First-principles data

RhTi3Te6 (R-3) by r²SCAN -> ⟨V_Bader⟩(Rh) 17.8 Å^3, ⟨V_Bader⟩(Ti) 11.1 Å^3, ⟨V_Bader⟩(Te) 32.2 Å^3